First-principles data

Sn3GeO8 [Immm] by r2SCAN → volume per atom 11.4 A^3/atom
Fe3Co2Pd7 [P-4m2, tetragonal] by MACE-MPA-0 (machine-learned potential) → heat of formation -0.05 eV per atom
PbZn4Se5 [Imm2, orthorhombic] by vdW-DF2 (remark: doubtful: it includes the strain energy of another functional's geometry) → heat of formation -0.56 eV per atom
KLiSO [P3m1, trigonal] by SevenNet-0 (machine-learned potential) (remark: without LO-TO splitting) → top zone-centre optical mode 814 1/cm
HfZrO4 [Pc, monoclinic] by mBJ → effective mass of electrons 1.68 m0
MgZnGe2O6 [Cm, monoclinic], on the lattice of MgZnSi2O6 by PBEsol → calculated VBM–CBM gap 1.89 eV
CsRbGe2Br6 [P4/mmm, tetragonal] by PBE → D_calc 3.987 g/cm^3, average nearest-neighbor distance 3.024 Å, lattice parameter a 5.600 Å, length of lattice vector c 22.40 Å, mean distance between the germanium site and the 6 closest atoms 2.800 Å
Ag3As [Pmm2, orthorhombic], +1% biaxial strain in the (001) plane by SCAN → DOS near EF (about ±0.2 eV) 0.304 states/eV per atom, average Fermi velocity 7.461 10⁵ m/s
K2ZnCrF7 [Imma, orthorhombic] by PBE+U → volume per atom 15.1 A^3/atom
Cr4Ta4Si7 [I4/mmm] by PBE → highest spin moment of any atom 0.000 Bohr magnetons
GdN [Fm-3m] by r2SCAN+D3(BJ) → total magnetic moment per atom 3.50 μB/atom [experiment: saturation moment per atom 3.3 μB (0 K)]
HfZr3CN3 [Amm2, orthorhombic] by PBEsol → d_max from N to its first coordination shell 2.327 Å
Mg2ZrTiO6 [I4/m, tetragonal] by PBE → minimum optical phonon frequency ω_min at the Γ point (imaginary modes negative) -262.8 1/cm
Nb4CN3 [Pmn21, orthorhombic] by PET-MAD-S 1.6 (machine-learned potential) → polycrystalline transverse sound velocity 4.777 km s⁻¹, θD^el 710.3 K
W2MoCrN4 [P-3m1], -1% uniaxial strain along [0001] by PBEsol (remark: doubtful: the average over energy may be far from the value at the Fermi level itself, and can even change the other way) → DOS near EF (about ±0.2 eV) 0.459 states/eV per atom
CdMg2ZnS3Se [Cm] by r2SCAN → effective mass of electrons 0.22 m0
SnZnO2 [Pm, monoclinic], at 2 GPa by HSE06 (remark: doubtful: the step to a band edge, which was taken from another method's bands, may not hold here) → calculated VBM–CBM gap 0.49 eV
Pb2ZrTiO6 [P4mm, tetragonal], -1% biaxial strain in the (100) plane by PBEsol → calculated minimum direct band gap 2.701 eV
In2Ga4Se3S3, sheet by PBEsol → hole effective mass mh* harmonically averaged over directions 2.604 m0
Ba3TiO5 [I4/mcm, tetragonal], at 8 GPa by PBE → volume per atom 16.7 A^3/atom
Hf2ZrTiO8 [P-42m], +1.5% biaxial strain in the (001) plane, other dimensions held by PBEsol (remark: without LO-TO splitting) → top zone-centre optical mode 711 1/cm
Hf9Mn6CoIn14 [Fm-3m] by PBE → volume per atom 20.0 A^3/atom
AuSbAsBr [R3m, rhombohedral], on the lattice of AuSbAsI by TPSS → DOS near EF (about ±0.2 eV) 0.675 states/eV per atom, average Fermi velocity 4.697 10⁵ m/s
Cd4TeSeS2 [Cm, monoclinic] by PBEsol → heat of formation -0.52 eV per atom